Calculated properties

Calculations on a stack of α-In2Se3 (fourfold side down), α-In2Se3 (fourfold side up) and α-In2Se3 (fourfold side down) (bottom to top) in AbBcA BaCcB CaAbC stacking (sites lettered from the bottom, anions in capitals) with rev-vdW-DF2 (remark: not checked against measurements; sensitive to the choice of valence shells) yield an interlayer binding energy per unit area per interface of 16.49 meV/Å^2.
Calculations on gold interstitial migration in O4 Si1 Zr1 (I4_1/amd, tetragonal) (path: the lowest for long-range travel along one line, charge +1) with HSE06 (remark: not checked against measurements) yield an E_mig of 0.14 eV, a ΔVm (> 0 if the migration barrier rises under compression) of -0.1 Å^3, a strain derivative of the migration barrier for biaxial strain in the (001) plane (tensile positive) of -13 meV/% and a change in migration barrier per unit tensile strain, uniaxial stress along [100] of -6 meV/%.
With B3LYP-D4/C-PCM, we obtain for the first transition state in the aqueous oxidation of the Si-H bond of Si(SiH3)3-H (a cluster model of silicon) by H2O2 (1 further explicit water, etchant at 1 mol/L, multistep oxidation; at this point: Si-O forms) a r(Si–H_leaving) of 1.539 Å, a magnitude of the imaginary wavenumber of 78 cm⁻¹, a forming Si–O bond distance of 2.314 Å and a forming bond–leaving group bond angle of 174 degrees.
With DD-r²SCAN, we obtain for a Vac_Cu center in cuprite Cu2O (net spin 1 μB at charge 0 and 0 μB at charge -1, in a metastable form at charge 0) a (-1/0) defect level above the top of the valence band of 0.44 eV and a (-1/0) defect level below the bottom of the conduction band of 1.71 eV.
Calculations on a neutral Pb atom on Si's site in clean silicon (001) 2×1 surface under an equibiaxial in-plane strain of −3.0% (2.22 nm² cell) with r²SCAN+rVV10 yield a mean bond length ⟨d(Pb–host)⟩ for Pb at a site in the 6th atomic layer of 2.55 Å and a mean lead–host bond length in the ninth atomic layer of 2.54 Å.
Calculations on the Vac_O–La_Hf center in ordered Hf0.5Zr0.5O2 (Pc, monoclinic) (polar orthorhombic phase, Hf and Zr in alternate (001) planes, charge 0, spin 1/2, on the O site with 2 Hf and 1 Zr at a mean 2.11 Å, about C1 symmetry, nucleus: La with 7 O at 2.30 to 2.82 Å, part of the defect, 3.7 Å from the atom with the most spin) with HSE06 yield a ∫(ρ↑ − ρ↓) dV over the atom's Voronoi cell of 0.193 electrons, an atomic s spin population ρs (PAW sphere) of 0.007 electrons, a Np↑ − Np↓ in the atom's PAW sphere of 0.018 electrons, a d-projected spin magnetization within the atom's PAW sphere of 0.040 electrons and an atomic f spin population ρf (PAW sphere) of 0.008 electrons.
Calculations on calcium-vacancy-assisted migration of calcium-site sodium in cubic CaF2 (path: the lowest for long-range travel, charge -3) with HSE06 (remark: the pair may not be bound; not checked against measurements) yield a ΔP_min, lowest principal value of the transition-state elastic dipole tensor less the orientational average of the ground-state one (P > 0 for expansion) of -1.3 eV, an intermediate principal value of the saddle-point elastic dipole tensor relative to the orientation-averaged ground state (positive = expansive) of 7.0 eV and a highest principal value of the activation elastic dipole tensor (saddle point minus orientation-averaged ground state, positive for expansion) of 11.5 eV.
Calculations on an O atom (bonded to 4 In; 3.55 Å from the defect) at an O vacancy (charge +2; the missing O was bonded to 3 In and 1 Zn; nearest metals In at 2.2 Å, In at 2.3 Å, Zn at 2.7 Å, In at 2.7 Å and In at 3.4 Å) in amorphous In-Zn-O with In:Zn = 5:1 with HSE06 on r²SCAN geometries (remark: such values missed their lab check; a learned potential made the glass; the sign means little, as η is near 1) yield an electric quadrupole coupling constant C_Q of the O-17 nucleus of 0.89 MHz.
With RPBE on r²SCAN geometries, we obtain for dissolved Ti in RuSi (Pm-3m) (rich limits set by the pure elements or spontaneous vacancies, ignoring other compounds) (remark: the same calculation in r2SCAN missed its lab check; this route is in doubt) a Q (V_Ru mechanism, equilibrium, Ru-rich, from the most stable site) of 6.05 eV and an equilibrium Ea for Ru-vacancy-assisted diffusion from the ground-state site, Si-rich of 4.64 eV.
With r2SCAN, we obtain for N on O's site next to Si on Zn's site in wurtzite ZnO (P63mc) (charge +1, Cs symmetry, local vibrational mode: the highest of 10, shared by the defect's N and Si) a mode kinetic energy fraction on the defect N of 0.68, a mode kinetic energy fraction on the defect Si of 0.31 and an angle of the mode eigenvector to the crystallographic c axis at the defect's nitrogen atom of 71 degrees.
With RPBE on r²SCAN geometries, we obtain for a Be_N center in N1 Nb1 (P-6m2, hexagonal) (rich limits set by the pure elements or spontaneous vacancies, ignoring other compounds) (remark: not checked against measurements) a Be impurity formation energy in the Nb-rich limit, referenced to bulk Be of 3.21 eV and a Be impurity formation energy in the N-rich limit, referenced to bulk Be of 5.12 eV.
With PBEsol, we obtain for antimony at the (10-11)[1-210] symmetric tilt grain boundary in hcp ruthenium (one solute atom per 0.66 nm²) (remark: only its sign in r2SCAN was checked against measurements) a Rice-Wang change in work of separation per solute atom, solute at its most stable site on either fracture surface (negative if embrittling) of -2.95 eV.
Calculations on the reaction Ni(iPr-amd)2* + H* → Ni(iPr-amd)* + HiPr-amd* on Ni/Si-terminated NiSi(010) (axes b < a < c) (HiPr-amd: N,N'-diisopropylacetamidine, iPr-amd: N,N'-diisopropylacetamidinate) with harmonic transition-state theory on RPBE//rev-vdW-DF2 (remark: the barrier may be far too high, as the path may not begin at the reactant's lowest pose; may include a sideways shift of the top layer, which this method favours; only an estimate, as no saddle converged) yield a lg(k_rev/s⁻¹) at 300 °C, site-normalised, unit coverages of -25.8.
With r²SCAN on r²SCAN+rVV10 geometries, we obtain for the reaction Ge-Se + NH3 → Ge-NH2 + H-Se of one molecule with one Ge-Se bond in amorphous GeSe (at one 2.51 Å bond picked for a low product, with the attacked Ge bonded to 3 Se, and the leaving Se to 2 Ge at an angle of 101° to the bond) (remark: the same calculation in r2SCAN+rVV10 missed its lab check on reaction energies; a learned potential made the glass; other bonds change too; the attacked bond doesn't fully break) an energy of the product minus that of the free molecule plus the empty glass of 0.83 eV.
With r²SCAN with semicore states, we obtain for an O atom (bonded to 1 Ga and 3 Zn at 1.83 to 2.46 Å) in non-crystalline In–Ga–Zn oxide with [In]:[Ga]:[Zn] = 1:1:4 (defect-free, quenched sample 6) (remark: such values missed their lab check; a learned potential made the glass) an electric quadrupole coupling constant C_Q of the O-17 nucleus of 4.26 MHz.
With PW6B95-D3(BJ)//ωB97X-D3(BJ), we obtain for the product complex of the gas-phase abstraction Pt(MeCp)(CH3)3 + F → Pt(MeCp)(CH2)(CH3)2 + HF (doublet) (remark: not checked against measurements) an enthalpy at 298 K with respect to the infinitely separated reactants of -181.1 kJ mol⁻¹.
With BEEF-vdW on rev-vdW-DF2 geometries, we obtain for an ordered monolayer of the thiol C6H6S (R-SH → RS* + ½ H2, R = phenyl) on (111) face of bare palladium (5.09 molecules per nm², 2 per cell) (remark: not checked against measurements; r2SCAN+rVV10's magnetism here may be an artefact) a reaction energy per molecule relative to the uncoated surface and gas-phase molecules (negative = favorable) of -0.90 eV and a work function of the bare surface of 5.48 eV.
Calculations on AuAl2 (Fm-3m) (fluorite-type structure, in shear on (001) along [110], other stresses relaxed) with RPBE yield a true shear stress at a shear strain of 1.4% of 0.65 GPa, a true shear stress at a shear strain of 3.5% of 1.56 GPa, a true shear stress at a shear strain of 7% of 3.24 GPa and a true shear stress at a shear strain of 10.5% of 4.98 GPa.
With r2SCAN, we obtain for a H_i center in Co (Fm-3m, cubic) (108-site supercell) (remark: not checked against measurements; r2SCAN overstates cobalt's moment) an E_f(off-center H_Co) − E_f(this site), with any replaced atom at its bulk chemical potential of 1.38 eV.
With ωB97M-V/SMD//B3LYP-D4, we obtain for the second intermediate in the aqueous cleavage of the Si-N bond of Si(NH2)(OH)2-NHSiH3 (a cluster model of silicon nitride) by F⁻ with NH4⁺ (3 further explicit waters, etchant at 1 mol/L, its parts already together, associative path; at this point: adduct) a Wiberg bond index of the Si–N bond to the leaving group of 0.40, an IAO charge on the central Si atom of 1.85 e, a net atomic charge of the leaving N from IAO population analysis of -0.95 e and a WBI of the newly formed Si–F bond of 0.50.
With r²SCAN+rVV10, we obtain for a C atom (in C5H5; bonded to H and 2 C, and to Si of the surface) of reacted MgCp2 (split into C5H5Mg (on N and Si) and C5H5 (on Si)) on bare β-Si3N4 (0001) surface (coverage 0.67 per nm²) (remark: the surface is metastable, as it has a lower form; other products may be lower) a d_C-H of 1.10 Å, a minimum C–C bond length of 1.49 Å, a max. C-C bond distance of 1.50 Å, a r(C_ads–Si_surf) of 1.92 Å and a perpendicular height above the outermost heavy atom of the adsorbate-free substrate of 1.5 Å.
Calculations on a Zn_Zr center in m-ZrO2 (charge -1, spin 1/2, about C1 symmetry, nucleus: O with 3 Zr at 2.07 to 2.18 Å, 2.39 Å from the atom with the most spin) with HSE06 (remark: this charge is never the stable one) yield a Np↑ − Np↓ in the atom's PAW sphere of 0.143 electrons.
Calculations on the Hf_Ga–C_O center in beta-Ga2O3 (C2/m, monoclinic) (charge -1, on the Ga site with 6 O at 1.94 to 2.08 Å and the O site with 4 Ga at 1.87 to 2.08 Å, atom: C with 3 Ga at 1.86 to 1.97 Å and 1 Hf at 2.10 Å, part of the defect) with HSE06 ΔSCF on r²SCAN geometries (remark: such values missed their lab check) yield a C 1s binding energy minus that of interstitial carbon in charge state +4 of -12.28 eV.
Calculations on the Mn_Ga–Be_Ga center in wurtzite GaN (charge +1, spin 1, about Cs symmetry, nucleus: N with 1 Mn at 1.83 Å and 3 Ga at 2.02 to 2.04 Å, 1.83 Å from the atom with the most spin, mean of 2 alike) with DD-PBE0 on HSE06 geometries yield a ¹⁴N isotropic hyperfine coupling constant of -2.56 MHz, a ¹⁴N dipolar HFCC A_dip (A∥ = A_iso + 2A_dip) of -1.95 MHz, a ¹⁴N NQCC of 1.11 MHz and a ∫(ρ↑ − ρ↓) dV over the atom's Voronoi cell of -0.038 electrons.